First-principles data

ZnGaInO4 (space group P2/m), Fe substitutional on Ga, cation-ordered cell, M = 4 μB at charge +1, M = 5 μB at charge 0 / DD-r2SCAN / (+/0) charge transition level above the VBM 0.85 eV / (+/0) charge transition level below the CBM 3.23 eV